First-principles data

| crystal | symmetry | system | theory | remark | result |
|---|---|---|---|---|---|
| BiSbTe3 | P2/m | interstitial Ni, an ordered alloy | DD-RSH-CAM | this charge state isn't settled | nearest-neighbour distance d$_{NN}$ of Ni (neighbour: Te), charge +2 2.83 Å |
| diamond cubic Si | Fd-3m | Bi on Si's site next to interstitial C, net spin 0 μB at charge +1 and 1 μB at charge 0, in a metastable form at charge 0 | HISS | such values missed their lab check | vertical emission energy for recombination of a conduction band electron with the defect in charge state +1 0.43 eV; vertical optical transition energy for electron ionization at q = 0 0.71 eV; vertical emission energy for radiative hole capture at charge state 0 0.71 eV; vertical photoionisation energy for hole release from charge state +1 0.99 eV |
| SiO$_{2}$(101) (α-cristobalite, 4.9 single silanols/nm²) | - | loss peak (mostly the free O-H stretch of hydrogen-bonded OH2 bonded to Mg) in the infrared difference spectrum (after less before, reacting groups only, field normal to the surface, 20 cm-1 line width) of the step Mg-O-H* + HfCl4 → Mg-O-HfCl3* + HCl (earlier: MgCp2 binds at O-H and loses Cp as CpH, then H2O replaces the grafted group's Cp with OH, releasing CpH), slab model with a cell area of 1.6 nm² | r²SCAN+rVV10 | such values missed their lab check in r2SCAN+rVV10; other bonds also changed, which the equation doesn't show; the product may have lower forms | harm. freq. 3823 1/cm |
| HfZrO$_{4}$ | Pc | La-H pair ($\mathrm{La_{Hf}}$–$\mathrm{H_{i}}$), polar orthorhombic phase, Hf and Zr in alternate (001) planes, charge -1, spin 1/2, about C1 symmetry, nucleus: Hf with 7 O at 2.07 to 2.20 Å, 3.39 Å from the atom with the most spin | PBEsol on HSE06 geometries | this charge is never the stable one | spin density integrated over the atom's Voronoi cell 0.051 electrons |
| a-Ta$_{2}$O$_{5}$ with OH coverage of 4.7 nm⁻² | - | C atom (in C4H13N2OTi; bonded to 3 H and N; C-N 1.47 Å; one of 2 alike) of the adsorbed product of the step O-Ti(NMe2)3* + H2O → O-Ti(NMe2)2(OH)* + HNMe2 (earlier: Ti(NMe2)4 binds at O-H and loses NMe2 as HNMe2), adsorbed at an areal density of 0.79/nm² | HSE06 ΔSCF on r²SCAN+rVV10 geometries | its lab check passed, but had no case like this; one small patch, and a learned potential made the glass; the surface is metastable, as it has a lower form; the product may have lower forms | C 1s core ionization energy (relative to the vacuum level of the surface with no adsorbate, calibrated using one experimental peak) 289.63 eV |
| Si$_{0.5}$Ge$_{0.5}$(100)-2×1 with one Cl saturating the dangling bond of each dimer atom | - | etch step (*Si)2SiCl2 → the surface without it + SiCl2(g) (SiCl2 leaving; once the site has reacted with 1 HCl), at the Si that starts bonded to Cl at 2.06, Cl at 2.07, Si at 2.36 and Si at 2.38 Å, whose 2.36 Å bond breaks, whose 2.38 Å bond breaks, 1.22 nm² cell | transition-state theory on HSE06-D3(BJ)//r²SCAN+rVV10 | r2SCAN+rVV10 missed its lab check on barriers; a lower path may exist; includes the strain of a crowded layer; one random arrangement of the alloy; other bonds change too; the products lie above the transition state | log10(k/s⁻¹) for barrier crossing at 25 °C -26.8; log10(k/s⁻¹) for barrier crossing at 250 °C -9.4; log10(k/s⁻¹) for barrier crossing at 600 °C -0.1 |
| 4H-SiC | - | Ge incorporated on the Si sublattice paired with vanadium incorporated on the Si sublattice, 4H polytype, charge 0, spin 1/2, on the hexagonal site of Si and the quasi-cubic site of Si, about Cs symmetry, nucleus: Si with 4 C at 1.87 to 1.89 Å, 3.05 Å from the atom with the most spin, mean of 2 alike | HSE06 hybrid DFT | the isotropic part lacks core polarization | ²⁹Si Fermi contact term -27.3 MHz; anisotropic ²⁹Si hyperfine constant b (A∥ = a + 2b) -1.64 MHz |
| F-covered Ge(001)-2×1 | - | reaction H(g) + F* → HF(g) (abstraction by a radical) at a surface Ge atom, 2.56 nm² cell | HSE06-D3(BJ)//r²SCAN+rVV10 | not checked against measurements | reaction energy from separated reactants to separated products -1.43 eV |
| the reaction Rh(MeCp)(chd)* → Rh(chd)* + (MeCp)* on Rh(100) | - | chd: 1,3-cyclohexadiene | r²SCAN+rVV10//rev-vdW-DF2 | the same calculation in rev-vdW-DF2 missed its lab check; an adsorbed state has a lower form, perhaps behind a barrier; the path may rise further; only an estimate, as no saddle converged | forward activation barrier from the adsorbed reactant 0.23 eV |
| reaction Ni(CH2CHCH2)(Cp)* → Ni(Cp)* + CH2CHCH2* on Si-terminated NiSi2(111) precovered with 5.2 H per nm² | - | periodic surface cell of 1.15 square nanometres | r²SCAN+rVV10//rev-vdW-DF2 | the same calculation in rev-vdW-DF2 missed its lab check on clean surfaces' barriers; the layer rearranges into a higher form than its reference, and a lower one may exist; DFT didn't follow the whole path | forward activation barrier from the adsorbed reactant 0.71 eV; energy of the activated complex relative to the reactant in the gas phase -1.06 eV; transition-state destabilisation relative to the clean surface, both energies referenced to the gas (positive = less stable) 0.45 eV |
| gaseous Mg(vinyl)Cl | - | name: chloro(vinyl)magnesium | binary-encounter-Bethe (BEB) theory on Hartree-Fock orbitals with an ωB97M-V threshold | this method missed its lab check | peak electron-impact total ionization cross section (TICS) 11.0 Å² |
| O_i in a-In-Ga-Zn-O (In:Ga:Zn = 2:1:3) | - | at a site where it rests at charge 0 as a peroxide ion, with O bonded to Zn at 1.98 Å, Zn at 2.06 Å, Zn at 2.07 Å, and O bonded to Zn at 1.92 Å, In at 2.20 Å | DD-PBE0 | a learned potential made the glass; not checked against measurements, and a related check on crystals missed; one site in one model | (0/2-) charge transition level below the CBM 1.14 eV; (0/2-) charge transition level above the VBM 1.88 eV |
| zinc-blende InP | F-43m | C-C pair ($\mathrm{C_{P}}$–$\mathrm{C_{P}}$), charge +1, spin 1/2, about Cs symmetry, nucleus: P with 4 In at 2.54 to 2.60 Å, 2.56 Å from the atom with the most spin, mean of 2 alike | HSE06 hybrid DFT | this charge is never the stable one | spin density integrated over the atom's Voronoi cell 0.047 electrons; atomic s spin population ρ$_{s}$ (PAW sphere) 0.004 electrons; l = 1 component of the spin population in the atom's PAW sphere 0.023 electrons; d contribution to the site's PAW-sphere spin magnetisation 0.001 electrons |
| gaseous tmeda | - | name: tetramethylethylenediamine | G0W0@ωB97X-D3(BJ)//ωB97X-D3(BJ) | - | BE of occupied level 13 (levels counted from the highest, degeneracies grouped) 19.9 eV |
| O_i near the interfaces of HfO$_{2}$ with a SiO$_{2}$ interlayer on Si(110) | - | amorphous SiO$_{2}$ side, 1.1 Å from Si/SiO$_{2}$ interface 1 at the upper Si(110) face, 0 charge state bonded to 2 Si, -2 state to 2 Si | TASK | one site in one model; one charge is only metastable; its rebonding leaves an atom further out short of a bond; the defect moves or rebonds away from this site; the same calculation in HSE06 missed its lab check | 0/-1 trap level above the silicon valence band edge 4.90 eV; 0/-2 trap level above the silicon valence band edge 2.62 eV |
| a free-standing (110) film of 6 cation layers cut from tetragonal (P42/nmc) HfO2 | - | indexed on a 3.6 × 3.6 × 5.2 Å cell, with 2 NH3 taken up on each face per 26 Å² cell | r²SCAN+rVV10 | not checked against measurements; it may have no barrier to the lower form; sensitive to the arrangement of H; only metastable | absolute value of the vacuum-level discontinuity across the film 0.02 eV |
| ALD surface step CH$_{3}$CH$_{2}$OH* + F* → CH$_{3}$CH$_{2}$O* + HF* on Ru(0001) with 11.8 nm⁻² of preadsorbed F | - | periodic surface cell of 1.02 square nanometres | RPBE//rev-vdW-DF2 | - | transition-state energy relative to the separately adsorbed reactants 1.31 eV |
| gas-phase formation of Sn(SiCl$_{3}$)Cl and HCl from SnCl$_{2}$ and SiHCl$_{3}$ by silylation | - | - | PW6B95-D3(BJ)//ωB97X-D3(BJ) | not checked against measurements | heat of reaction ΔH at 298 K 123.2 kJ mol⁻¹ |
| zinc-blende GaAs | F-43m | Te-vacancy pair ($\mathrm{Te_{As}}$–$\mathrm{V_{Ga}}$), net spin moment: 2 μB for charge 0, 1 μB for charge -1 | r2SCAN meta-GGA | depends on the cell's size; such values missed their lab check | FWHM at 0 K of the luminescence from hole capture by a centre of charge -1 0.08 eV |
| wurtzite GaN | P63mc | Mg on Ga's site next to a vacancy of Ga, net spin 3 μB at charge -1 and 2 μB at charge -2 | r2SCAN meta-GGA | the spin is unsure; the pair isn't bound at some charges; from an extrapolated curve; such barriers missed their lab check, and real ones can be far lower | classical electron capture barrier at charge -1 from the configuration coordinate diagram 0.34 eV; ΔE$_{b}$ for hole capture, q = -2 (classical, from potential energy curves along the configuration coordinate) 0.67 eV |
| rhombohedral BaTiO3 | R3m | Pb on Ba's site, with the pure elements as reservoirs | rev-vdW-DF2 with HSE06 band edges | not checked against measurements | midgap formation energy 4.34 eV; equilibrium charge state for a mid-gap Fermi level 0.00 e |
| [Ce(P$_{2}$O$_{7}$)(H$_{2}$O)$_{6}$]⁻(aq) | - | square antiprismatic, doublet, ligand bound by 2 phosphoryl O; ligand, in any protonation state: pyrophosphate | B3LYP-D4/C-PCM with 12 explicit outer waters | - | average Ce–O(phosphoryl) bond length 2.438 Å; mean Ce–O(H2O) bond length 2.613 Å; number of H-bonds donated to outer-shell waters 9; H-bond count with outer waters (solute as acceptor) 9 |
| reaction AlH3(N(CH3)3)* → AlH2(N(CH3)3)* + H* on Al-terminated θ-CuAl2(001) precovered with 1.1 iPr-amd per nm² | - | 1.83 nm² cell, iPr-amd: N,N'-diisopropylacetamidinate | rev-vdW-DF2 | the saddle is mainly another motion than the bond's breaking | Al-H bond length in the transition state (breaking bond) 2.89 Å; rigid-slab imaginary frequency at the first-order saddle point, given as a positive number 290 1/cm; Bader charge on the adsorbate in the transition state (net) -1.13 e; ZPVE correction to the forward barrier height -0.09 eV |
| second intermediate in the aqueous cleavage of the Si-Si bond of SiH$_{2}$(SiH$_{3}$)-SiH$_{3}$ (a cluster model of silicon) by HF$_{2}$⁻ | - | no further explicit waters, etchant at 1 mol/L, associative path; at this point: with the bond broken and a new group on the center | ωB97M-V/SMD//B3LYP-D4 | - | Wiberg bond order between the central Si and the leaving Si 0.25; IAO charge on the central Si atom 0.82 e; IAO charge on the leaving Si -0.11 e; Si-F WBO (newly formed bond) 0.52 |
| gaseous AlMe2(Me-amd) | - | name: (N,N'-dimethylacetamidinato)dimethylaluminium | CCSD(T)//ωB97X-D3(BJ) | not checked against measurements; the ion is at best metastable | vertical electron detachment energy of the anion 0.41 eV |
| Al$_{8}$SbAs$_{7}$ | F-43m | Sc incorporated on the Al sublattice, ordered alloy, 16e site, 4 As neighbours at a mean 2.48 Å | DD-RSH-CAM | - | sole stable charge state 0.00 e |
| 2H-AlN | - | aluminum–nitrogen divacancy ($\mathrm{V_{Al}}$–$\mathrm{V_{N}}$), net magnetization 1 μB (q = +3), 0 μB (q = +2), metastable geometry for q = +2 | HSE06 + one-dimensional multiphonon theory | the spin is unsure; may be a broken-symmetry spin state; the carrier changes its orbital on the way; the repulsion is overstated; such values missed their lab check badly, and real capture can be far faster | σ$_{p}$(T = 300 K) for direct multiphonon capture of a hole at a defect of charge +2 2.1e-21 cm²; σ$_{p}$(T = 150 K) for direct multiphonon capture of a hole at a defect of charge +2 4e-23 cm²; σ$_{p}$(T = 450 K) for direct multiphonon capture of a hole at a defect of charge +2 1.4e-20 cm²; direct multiphonon hole capture coefficient at 300 K for the defect in charge state +2 1.9e-14 cm³/s; activation energy of the hole capture cross section near 300 K for charge state +2 0.13 eV |
| initially bare rutile SnO2(110), after replacing 2.3 O per nm² by S | - | in-plane supercell area: 1.29 nm2 | r²SCAN+rVV10 | sensitive to the slab's thickness | average Bader charge on added S atoms coordinated to 2 Sn -0.86 e; mean S-Sn bond length for added sulfur bonded to 2 Sn 2.397 Å |
| C54 TiSi$_{2}$(001)/bcc Ta(110) coincidence interface with W at a substitutional Si site | - | solute areal density 1/(1.18 nm²), lattice-matched with 6:15 surface cells at a relative rotation of 10.7°, Ta lattice strained 1.6% and 0.2%, lattice parameters ordered a < b < c | RPBE | the same calculation in r2SCAN missed its lab check; an idealized interface, with no sites tried inside the Ta; the conductor would break within itself first | solute-induced change in the work of separation per solute atom in the Rice-Wang model, solute on the Ta side after fracture (negative = embrittling) 2.02 eV |
| zinc-blende GaSb | - | S incorporated on the Sb sublattice, minimum-energy configuration at every charge state | DD-r²SCAN | not checked against measurements | ΔV$_{rel}$ (q = +1, E$_{F}$ = E$_{V}$) -11.9 Å3; ΔV$_{rel}$ (q = +1, E$_{F}$ = E$_{C}$) 11.4 Å3; dΔE_f/dε for (001) in-plane biaxial strain (positive in tension), q = +1, ε$_{F}$ = 0 at the VBM 47 meV/%; strain sensitivity of the charged-state formation energy at the VBM, q = +1, uniaxial tensile stress along [110], signed per unit tensile strain 23 meV/% |
| non-crystalline GeSe | - | reaction Ge-Se + H2O → Ge-OH + H-Se of one molecule with one Ge-Se bond, on average for 2 bonds taken as representative | r²SCAN+rVV10 | barely checked against measurements; a learned potential made the glass; probably about 0.2 eV too low, to judge by coupled cluster on molecules; many such bonds gave no path; at some sites it includes the molecule's move from another atom, where it may react more easily | E$_{act}$ with respect to the molecule's most favorable state next to the bond 1.33 eV |
| trigonal LiNbO$_{3}$ | - | interstitial Fe | HSE06 hybrid DFT | a lower state may be missing; a less sure level; the guest may have taken a host atom's site; this method missed its lab check on levels | FWHM at 300 K of the luminescence from hole capture by a centre of charge +2 0.70 eV |